{"compound": "L12 PdCu3", "space_group": "Pm-3m", "system": "(111) surface, 6.4 Å film", "method": "PBE", "surface energy σ [J/m2]": 1.33}